| compound | space group | theory | result |
|---|---|---|---|
| KAc2IrO6(O2) | #10 | HSE06 hybrid DFT | theoretical min. direct gap 0.50 eV |
| bismuth sulfate | #15 | HSE06 hybrid DFT | theoretical min. direct gap 6.04 eV; theoretical band gap with SOC 4.87 eV; theoretical lowest direct bandgap including spin-orbit interaction 4.88 eV |
| Ag2MgP2S6 | C2/c | HSE06 hybrid DFT | theoretical min. direct gap 3.71 eV; theoretical band gap with SOC 3.55 eV |
| Ca5Au2N4 | #130 | HSE06 hybrid DFT | theoretical min. direct gap 1.16 eV; theoretical band gap with SOC 1.07 eV; theoretical lowest direct bandgap including spin-orbit interaction 1.10 eV |
| SrCuUS4 | #11 | HSE06 hybrid DFT | theoretical min. direct gap 0.63 eV |
| RbPbBiO3 | #11 | r2SCAN meta-GGA | theoretical min. direct gap 2.43 eV; theoretical band gap with SOC 1.77 eV |
| Cs4CaMg3F12 | R-3m | GW (G0W0@r²SCAN) | theoretical min. direct gap 11.58 eV; quasiparticle weight at the valence band maximum 0.81; quasi-particle pole strength at the conduction band bottom 0.89; theoretical band gap with SOC 11.59 eV; theoretical lowest direct bandgap including spin-orbit interaction 11.59 eV |
| SrNiF4 | #140 | r²SCAN+U | theoretical min. direct gap 3.98 eV |